Q: What does PBEsol give for a neutral vacant O site (6-fold site) in Ba3SrFe2O9 (P-3m1) (45-atom cell, from the pure elements) (remark: not the ground state)?
A: The ΔE_f is 1.3 eV.

Task: estimate the SevenNet-0 (machine-learned potential) result for a neutral Ti vacancy (site 1 of 2) in HfZr2Ti3N6 (P2/m) (24-atom cell, from the pure elements).
Answer: ΔE_f 3.0 eV

Task: estimate the r2SCAN result for a neutral vacant W site in ordered W0.5Mo0.5S0.5Se1.5 (P2_1/m) (24-atom cell, from the pure elements) (remark: doubtful: it includes the strain energy of another functional's geometry).
Answer: ΔE_f 4.9 eV

Task: estimate the PET-OMat-S (machine-learned potential) result for a neutral vacant Au site in Pd6AuSb2 (C2/m) (36-atom cell, from the pure elements).
Answer: ΔE_f 0.3 eV

Task: estimate the HSE06 result for a neutral Bi vacancy in YAg9Bi2 (P-1) (36-atom cell, from the pure elements) (remark: doubtful: it includes the strain energy of another functional's geometry).
Answer: ΔE_f 0.9 eV

Q: What does BEEF-vdW give for the neutral C interstitial in monoclinic WP2 (36-atom cell, W-rich) (remark: doubtful: it includes the strain energy of another functional's geometry)?
A: The ΔE_f is 3.4 eV.

Task: estimate the MS-B86bl result for neutral Au on the Ca site in Ca2Pd3AuGa4 (P-4m2) (30-atom cell, from the pure elements) (remark: doubtful: it includes the strain energy of another functional's geometry).
Answer: ΔE_f 2.5 eV

Task: estimate the r2SCAN result for neutral Ca on the Pt site in Ca2Pt3Cu (R-3m) (24-atom cell, from the pure elements).
Answer: ΔE_f 2.5 eV

Q: What does MACE-MPA-0 (machine-learned potential) give for a neutral vacant Nb site in SrNbO3 (R-3c) (40-atom cell, from the pure elements)?
A: The ΔE_f is 1.7 eV.

Task: estimate the HSE06 result for the neutral C interstitial in ScHfZr2N4 (P2/m) (32-atom cell, from the pure elements) (remark: doubtful: it includes the strain energy of another functional's geometry).
Answer: ΔE_f 4.4 eV

Q: What does MACE-MPA-0 (machine-learned potential) give for a neutral Se-on-S antisite in Li4SSe (P4/mmm) (48-atom cell, from the pure elements)?
A: The ΔE_f is 0.2 eV.

Task: estimate the HSE06 result for a neutral vacant La site (9-fold site) in La8SiSb5 (I-4) (28-atom cell, from the pure elements) (remark: doubtful: it includes the strain energy of another functional's geometry).
Answer: ΔE_f 1.8 eV

Q: What does rVV10 give for a neutral vacant Cl site in AlCl3 (R-3) (32-atom cell, Al-rich)?
A: The ΔE_f is 1.8 eV.

Task: estimate the LDA result for a neutral vacant Ni site (5-fold site) in Y2Ni3ZnGa4 (P-4m2) (30-atom cell, from the pure elements) (remark: doubtful: it includes the strain energy of another functional's geometry).
Answer: ΔE_f 1.2 eV

Q: What does HSE06 give for a neutral vacant C site (next to 4 Nb and 2 V) in NbVC (C2/m) (36-atom cell, from the pure elements) (remark: doubtful: it includes the strain energy of another functional's geometry)?
A: The ΔE_f is 3.0 eV.

Q: What does PBEsol give for a neutral vacant O site (4-fold site) in BaPbHgO2Br2 (Cm) (28-atom cell, from the pure elements)?
A: The ΔE_f is 2.5 eV.